Computed values

Formula, Space group, Theory, Result
monoclinic MnPtAu6, C2/m, r2SCAN, site moments (Mn) 4.33 μB; site moments (Pt) -0.03 μB
monoclinic Ni2Pt, C2/m, r2SCAN, site moments (Pt) 0.38 μB
Rb4BiNp3S8, R-3m, r2SCAN+rVV10, site moments (Np) 3.67 μB
BaMnUO6, P312, r2SCAN+U, site moments (Mn) 2.61 μB; site moments (U) 0.04 μB
Ni3Pt2, I4/mmm, r2SCAN, site moments (Pt) 0.28 μB
monoclinic Rb2NiCl7, C2/c, r2SCAN+U+rVV10, site moments (Ni) 1.12 μB
tetragonal Fe3NiPt12, P4/mmm, r2SCAN, site moments (Ni) 0.90 μB
monoclinic C14H14MnN2O5S2, C2/c, r2SCAN+rVV10, site moments (Mn) 4.26 μB
monoclinic Ce4IrBr5, C2/m, r2SCAN+U, site moments (Ir) -0.14 μB
FeZn2, I41/amd, r2SCAN, site moments (Fe) 2.80 μB
tetragonal Mg2IrPt9, P4/mmm, r2SCAN, site moments (Ir) 0.82 μB
tetragonal WFeIr2, I4/mmm, r2SCAN, site moments (W) -0.20 μB; site moments (Fe) 2.88 μB; site moments (Ir) 0.10 μB